DFT-HSE06 gives Pd in place of Co at the interface of CoSi2(001) on Si(001), sevenfold (1.69×10¹⁴ per cm²) (remark: an idealized interface; the same calculation in r2SCAN failed its lab check) an n-SBH shift relative to the undoped interface of -0.06 eV.
DFT-HSE06 predicts that interstitial hydrogen impurity at the interface between Pt(110) and β-Ga2O3(100) (1.89×10¹⁴ per cm²) (remark: a lone dopant may differ; an idealized interface; the same calculation in r2SCAN failed its lab check on Si and Ge) has an n-SBH shift relative to the undoped interface of -0.34 eV.
DFT-r2SCAN predicts that Ge_Si at the NiSi(212)/Si(001) interface (1.69×10¹⁴ per cm²) (remark: an idealized interface; this method failed its lab check) has an n-SBH shift relative to the undoped interface of -0.01 eV.
DFT-HSE06 gives As substituting for Si at the type-A CoSi2(111)/Si(111) interface (1.95×10¹⁴ per cm²) (remark: an idealized interface; the same calculation in r2SCAN failed its lab check) an n-SBH shift relative to the undoped interface of -0.14 eV.
DFT-r2SCAN gives Al in place of Si at the interface of Mo(110) on 4H-SiC(0001) (1.22×10¹⁴ per cm²) (remark: a lone dopant may differ; an idealized interface; this method failed its lab check on Si and Ge) an n-SBH shift relative to the undoped interface of 0.45 eV.
DFT-r2SCAN gives Ti_Ni at the NiSi(001)/Si(001) interface (1.12×10¹⁴ per cm²) (remark: an idealized interface; this method failed its lab check) an n-SBH shift relative to the undoped interface of -0.06 eV.
DFT-r2SCAN gives B in place of Si at the interface of IrSi(001) on Si(111) (1.3×10¹⁴ per cm²) (remark: another sort of site lies lower; the Fermi level reaches a band edge; an idealized interface; this method failed its lab check) an n-SBH shift relative to the undoped interface of 0.17 eV.
DFT-HSE06 predicts that Ga_Si at the Er3Si5(11-21)/Si(001) interface (1.69×10¹⁴ per cm²) (remark: a coarse k-mesh; an idealized interface; the same calculation in r2SCAN failed its lab check) has an n-SBH shift relative to the undoped interface of -0.06 eV.
DFT-r2SCAN predicts that In in place of Si at the interface of Al(001) on Si(001) (1.69×10¹⁴ per cm²) (remark: another sort of site lies lower; a lone dopant may differ; an idealized interface; this method failed its lab check) has an n-SBH shift relative to the undoped interface of -0.02 eV.
DFT-HSE06 gives C_Si at the IrSi(001)/Si(111) interface (1.3×10¹⁴ per cm²) (remark: another sort of site lies lower; an idealized interface; the same calculation in r2SCAN failed its lab check) an n-SBH shift relative to the undoped interface of 0.01 eV.
DFT-r2SCAN predicts that Ni substituting for Ti at the C54-TiSi2(311)/Si(111) interface (1.3×10¹⁴ per cm²) (remark: another sort of site lies lower; an idealized interface; this method failed its lab check) has an n-SBH shift relative to the undoped interface of 0.03 eV.
DFT-r2SCAN gives Sn in place of Si at the interface of WSi2(110) on Si(111) (1.95×10¹⁴ per cm²) (remark: an idealized interface; this method failed its lab check) an n-SBH shift relative to the undoped interface of -0.15 eV.